First-principles data

We ran PBEsol on Pb₂Sb₂O₄ICl [Amm2] and found that its computed electronic band gap is 1.64 eV.
When the (100) Fe₂Co₂Ni surface [I4mm] (3.7 Å thick film) is calculated with r2SCAN, the computed electronic band gap is 0.00 eV.
We ran GW (G0W0@HSE06) on CuAuAl₂Se₄ [I4̄] and found that its computed electronic band gap is 1.90 eV.
We ran r2SCAN on the (110) Pt₄PdAu surface [P4/mmm] (7.9 Å thick film) and found that its computed electronic band gap is 0.00 eV.
When the (112̄0) IrRhCoNi surface [R3m] (3.9 Å thick film) is calculated with PBEsol+DMFT, the computed electronic band gap is 0.00 eV.
When the (110) La₂Fe₂P₂N surface [C2/m] (3.5 Å thick film) is calculated with PBEsol+DMFT, the computed electronic band gap is 0.00 eV.
We ran HSE06+D3(BJ) on TaPtSe₃Te [Cm] and found that its computed electronic band gap is 0.00 eV.
When Sr₂AuAsO₆ [C2/m] is calculated with r2SCAN, the computed electronic band gap is 1.93 eV.
We ran HSE06 on the (311) L12-ordered Au₃Cu surface (6.0 Å thick film) and found that its computed electronic band gap is 0.00 eV. When bulk Au3Cu (ordered L1_2, Pm-3m) is measured, the band gap is 0 eV (metallic, no gap).
When Sr₂Ag₂ZrS₅ [C2/m] is calculated with HSE06, the computed electronic band gap is 1.24 eV.
We ran HSEsol on InAlBP₃ [Imm2] and found that its computed electronic band gap is 1.14 eV.
When the (001) SrH₄N₂ surface [I4₁/amd] (8.2 Å thick film) is calculated with HSE06, the computed electronic band gap is 3.46 eV.
We ran PBEsol on BaCa₃Pd [P6₃/mmc] and found that its computed electronic band gap is 0.00 eV.
We ran HSE06 on the (010) Ba₃Zn₄Ge₂ surface [C2/m] (6.6 Å thick film) and found that its computed electronic band gap is 0.00 eV.
We ran r2SCAN on the (110) HgZnSe₂ surface [I4̄2d] (4.2 Å thick film) and found that its computed electronic band gap is 1.99 eV.
We ran HSE06 on a slab model of the (100) surface of Ti₂PtNi₂ (~10 Å thick, indexed on the ordered crystal's axes, outermost Ni replaced by Pd) and found that its computed electronic band gap is 0.00 eV.